{"formula": "decomposition of surface-bound HCOOH to surface-bound HCOO and H on Ir(111) with 7.8 coadsorbed Cl atoms per nm²", "case": "slab area 1.03 × 10⁻¹⁴ cm² per cell", "xc": "rev-vdW-DF2", "remark": "not checked against measurements; the search may have missed a lower arrangement of the layer", "reaction energy (each species adsorbed separately) [eV]": 0.14}
{"formula": "the aqueous cleavage of the Si-N bond of Si(OH)-NH at a corner of the cage Si4(NH)6, whose other corners bear H (a cluster model of silicon nitride) by H3PO4", "case": "3 further explicit waters, etchant at 1 mol/L, associative path", "xc": "ωB97M-V/C-PCM//B3LYP-D4", "remark": "this method missed its lab check", "Gibbs energy of the fourth intermediate relative to the separated reactants (adduct, 25 °C) [kJ/mol]": -17.1, "Gibbs energy of the third transition state relative to the separated reactants (Si-N breaks, 25 °C) [kJ/mol]": -18.5}